bare Ir(111) surface, C atom (in C2H6ClSi; bonded to 3 H and Si; one of 2 alike) of reacted SiMe2Cl2 (split into C2H6ClSi (on Ir) and Cl (on Ir)), adsorbate coverage of 0.98 per nm² by r2SCAN ΔSCF on r2SCAN+rVV10 geometries (remark: not checked against measurements; other products may be lower) => core-level C 1s binding-energy shift (relative to C bonded to 3 H and Si in gaseous SiMe2Cl2, after adding the adsorbate-free surface's work function) -1.55 eV, initial-state part of the C 1s shift (relative to C bonded to 3 H and Si in gaseous SiMe2Cl2, after adding the adsorbate-free surface's work function) 0.50 eV, final-state (screening) part of the C 1s shift (relative to C bonded to 3 H and Si in gaseous SiMe2Cl2, after adding the adsorbate-free surface's work function) -2.05 eV
(0001) face of ruthenium with 25% of its hcp hollows filled by oxygen in a 2×2 superstructure, C atom (bonded to 3 H and Si; one of 2 alike) of intact adsorbed SiMe2Cl2, adsorbate coverage of 0.99 per nm² by r2SCAN ΔSCF on r2SCAN+rVV10 geometries (remark: not checked against measurements; at best metastable, as a reacted form is lower) => core-level C 1s binding-energy shift (relative to C bonded to 3 H and Si in gaseous SiMe2Cl2, after adding the adsorbate-free surface's work function) -0.91 eV, initial-state part of the C 1s shift (relative to C bonded to 3 H and Si in gaseous SiMe2Cl2, after adding the adsorbate-free surface's work function) 0.67 eV, final-state (screening) part of the C 1s shift (relative to C bonded to 3 H and Si in gaseous SiMe2Cl2, after adding the adsorbate-free surface's work function) -1.58 eV
amorphous SiO2 with 4.1 OH per nm², C atom (in C7H11HfN; bonded to 3 H and N; one of 2 alike) of the adsorbed product of the step O-H* + O-Hf(C5H5)(NMe2)2* → (O)2Hf(C5H5)(NMe2)* + HNMe2 (earlier: HfCp(NMe2)3 binds at O-H and loses NMe2 as HNMe2), coverage 0.69 per nm² by r2SCAN ΔSCF on r2SCAN+rVV10 geometries (remark: not checked against measurements; one small patch, and a learned potential made the glass; the surface is metastable, as it has a lower form; the product may have lower forms) => XPS C 1s chemical shift referenced to C bonded to 3 H and one N in gaseous tris(dimethylamido)cyclopentadienylhafnium 0.49 eV, initial-state C 1s CLS (ref.: C bonded to 3 H and N in gas-phase HfCp(NMe2)3) 0.93 eV, final-state term of ΔE_B(C 1s) relative to C bonded to 3 H and N in gaseous Hf(C5H5)(NMe2)3 -0.44 eV
hydroxylated monoclinic HfO2(-111) surface (2.3 terminal OH/nm², 2.3 bridging OH/nm²), C atom (in C10H10ClHf; bonded to H, 2 C and Hf; one of 10 alike) of the adsorbed product of the step O-H* + HfCp2Cl2 → O-Hf(C5H5)2Cl* + HCl, adsorbate coverage of 0.76 per nm² by PBEsol ΔSCF on r2SCAN+rVV10 geometries (remark: not checked against measurements; the product may have lower forms) => core-level C 1s binding-energy shift (relative to C bonded to H, 2 C and Hf in gaseous HfCp2Cl2) -0.68 eV
Si(111), with one H on each top Si atom, C atom (in C9H24HfN3; bonded to 3 H and C; one of 3 alike) of the adsorbed product of the step Si-H* + Hf(NEtMe)4 → Si-Hf(NEtMe)3* + HNEtMe, coverage 0.87 per nm² by HSE06 ΔSCF on r2SCAN+rVV10 geometries (remark: not checked against measurements; the product may have lower forms) => C 1s binding energy shift relative to C bonded to 3 H and one C in gas-phase Hf(NEtMe)4 -0.32 eV
bare Mo(110) surface, C atom (bonded to H and 2 C, and to Mo of the surface; C-C 1.43 to 1.46 Å, C-surface Mo 2.21 Å; one of 3 alike) of intact adsorbed benzene, adsorbate coverage of 0.89 per nm² by RPBE ΔSCF on r2SCAN+rVV10 geometries (remark: not checked against measurements) => core-level C 1s binding-energy shift (relative to C bonded to H and 2 C in gaseous C6H6, after adding the adsorbate-free surface's work function) -1.82 eV